DFT results

BaNi2Si2N [I4/mmm, no. 139] by PBEsol → lowest optical phonon at the zone centre (negative if imaginary) 135.1 cm⁻¹